Calculated properties

formula; symmetry; case; method; remark; electron band mass [mₑ]
ZrTiS2Se2; P3m1; -; LAK; doubtful: the gap is so narrow that the bands may be inverted; 0.60
RbScTi₂O₆; #121; at 2.5 gigapascals; DFT (r2SCAN); -; 1.37
LaScAl₂O₆; #164; -; DFT (PBE); -; 0.41
Cs₂LiSbI₆; #225; under biaxial strain of -1.5% in the (001) plane; DFT (r2SCAN); -; 0.36
ordered Ga₀.₄Al₀.₆As; #119; -; revPBE+D3(BJ); -; 0.12
PbSnO₂; #99; [110] axis strained uniaxially by +1.5%; DFT-LDA; -; 0.24
ordered Cd₀.₇₅Zn₀.₂₅Se; #156; under biaxial strain of -1.5% in the (0001) plane; DFT (PBEsol); -; 0.06
Al6NP5; C222; -; DFT (PBEsol); doubtful; 0.28
ordered In₀.₆₂₅Al₀.₃₇₅N; #12; under biaxial strain of -0.5% in the (010) plane; SCAN; -; 0.17
ordered In₀.₅Al₀.₅P; #115; [001] axis strained uniaxially by -2%; DFT (PBEsol); doubtful; 0.32
ordered GeS₀.₂₅Se₀.₆₂₅Te₀.₁₂₅; #6; [100] axis strained uniaxially by -2%; rev-vdW-DF2; -; 0.29
AlPSe₄; #23; -; DFT (r2SCAN); -; 0.73
ordered Cd₀.₅Mg₀.₅O; #166; -; DFT (PBEsol); -; 0.22
Sr2BiTaO6; Pmm2; at 6 GPa; DFT (r2SCAN); doubtful; 1.27
Ge₂Bi₂Te₅; #8; -; GLLB-SC; -; 0.20
BaSrZr2O6; Imm2; -; DFT-LDA; -; 0.63